Simulation summary

Formula; Symmetry; System; Method; Remark; Result
methyl-functionalized amorphous SiO2 (model of SiOCH) with 2.8 Si-CH3/nm² and 1.4 OH/nm²; -; tris(dimethylamino)silane adsorbed, A = 1.45 nm² per cell; transition-state theory on ωB97M-V//r2SCAN+rVV10; "not checked against measurements; one patch of a glass that a learned potential made; the slab may have a lower form"; "Arrhenius parameter Ea of molecular desorption at 250 °C 0.77 eV; decadic logarithm of the molecular desorption rate constant in s⁻¹ at 150 °C 9.3; decadic logarithm of the molecular desorption rate constant in s⁻¹ at 250 °C 11.1; decadic logarithm of the molecular desorption rate constant in s⁻¹ at 350 °C 12.3; decadic logarithm of the molecular desorption rate constant in s⁻¹ at 450 °C 13.1"
HCO(a) → CO(a) + H(a) on the Si-terminated (110) face of Mo3Si; -; -; rev-vdW-DF2; not checked against measurements; reaction energy with each species adsorbed separately -0.52 eV
YAl2; Fd-3m; Al excess of 0.2 at.%; PBEsol + transition-state theory with r2SCAN vibrations; "the same calculation in r2SCAN missed its lab check on diffusion in compounds; a lower path may exist"; "activation energy for net-transport (not tracer) diffusion of Al at 300 °C 2.85 eV; base-10 logarithm of the net-transport diffusion coefficient of aluminum, as distinct from its tracer value, in cm²/s at 100 °C -37.2; base-10 logarithm of the net-transport diffusion coefficient of aluminum, as distinct from its tracer value, in cm²/s at 300 °C -26.1; base-10 logarithm of the net-transport diffusion coefficient of aluminum, as distinct from its tracer value, in cm²/s at 400 °C -22.2"
gas-phase dissociation Se(SiMe3)Cl⁻ → SeCl + SiMe3⁻; -; -; ωB97M-V//ωB97X-D3(BJ); not checked against measurements; D(0 K) 4.25 eV
atomic boron (one atom) on a free-standing pristine two-layer sheet of hexagonal SiO2; -; saddle-point configuration for penetration; HSE06-D3(BJ) on r2SCAN+rVV10 geometries; -; "net spin moment 1 μB; calculated gap between the highest occupied and lowest unoccupied states at Γ for a sheet supercell of 84 atoms 2.24 eV"
Pca2₁ Hf0.5Zr0.5O2 with 6.25% Sn on the cation sites; -; zero stress, one Hf15Zr15Sn2O64 SQS supercell, coherent switching, oxygen moving across the cation planes, Pbcm pathway; r2SCAN; "the same calculation in r2SCAN+rVV10 missed its lab check; real films switch at far lower fields"; "intrinsic Ec from the steepest slope of the path (forward) 15.9 MV/cm; intrinsic switching field from the maximum slope of the energy path, backward 16.0 MV/cm"
α-Al2O3; R-3c; Ga on Al's site next to a vacancy of O, charge +2, atom: O with 1 Ga at 1.89 Å and 3 Al at 1.90 to 2.00 Å, 1.9 Å from the defect; r2SCAN ΔSCF; such values missed their lab check; "O 1s core-level shift relative to the perfect crystal 1.10 eV; O 1s BE shift due to initial-state effects, relative to the perfect lattice 1.47 eV; screening contribution to the O 1s binding-energy shift with respect to the pristine crystal -0.37 eV"
GaInZnO4; R3m; sodium dopant on an indium site (Na(In)), ordered host, 1×10²⁰ defects per cm³ in charge state -2, at 300 K, within the RTA, excluding free-carrier scattering; r2SCAN + T-matrix and Boltzmann transport; "this method missed its lab check on dopants that give free carriers; the defect's scattering is probably a little low; the change in the bonds probably reaches beyond the atoms calculated; the real, disordered material conducts heat much less well"; "vibrational frequency below which modes carry 50% of the phonon heat flux 1.5 THz; phonon MFP at 50% thermal conductivity accumulation 210 nm"
clean Mo(110); -; inhibitor layer of trimethylamine (bound by NMe3 → C3H8N* + ½ H2), A = 1.54 nm² per cell; optB88-vdW//r2SCAN+rVV10; "r2SCAN+rVV10 missed its lab check on layers' densities and losses; its electronic state is in doubt"; θ_sat, until sites run out or further molecules gain over 1.1 eV less than the first 3.3 molecules per nm²
isolated In atom on free-standing monolayer h-BN with a four-atom hole (one N and its 3 neighbours) passivated by one H on each of its 6 rim atoms; -; adatom binding site, substrate supercell of 74 atoms; HSE06+rVV10 on r2SCAN+rVV10 geometries; -; "ε_HOMO relative to E_vac on the atom's side -3.48 eV; energy of the lowest unoccupied state referenced to the atom-side vacuum level -2.20 eV"
zinc blende Al0.67Sc0.33N doped with 8.33% B on the cation sites; -; relaxed lattice parameters and positions (zero stress), one Al28Sc16B4N48 SQS, no configurational averaging; HSE06 on r2SCAN+rVV10 geometries; not checked against measurements; "ΔE_VBM with respect to the wurtzite phase (aligned at anion sites) 0.23 eV; shift of the conduction band minimum from its wurtzite-phase value, referenced to the anions -0.54 eV"
aqueous Si(OH)3-OSiH3 + F⁻ reaction (Si–O cleavage, SiO2 cluster model); -; 1 further explicit water, etchant at 1 mol/L, associative path; DLPNO-CCSD(T)/CBS//B3LYP-D4 plus ωB97M-V/SMD solvation; "this method missed its lab check; the change with temperature is unreliable; with so few waters the separated reactants lie too high, so the etchant seems too reactive"; log10(k_Eyring/s⁻¹) per bond at 80 °C with 1 mol/L etchant 6.9